Calculated properties

Q: What does r2SCAN+rVV10 give for C₁₃H₁₅BrF₄N₂ (No. 9)?
A: The volume is 9.1 Å³ per atom.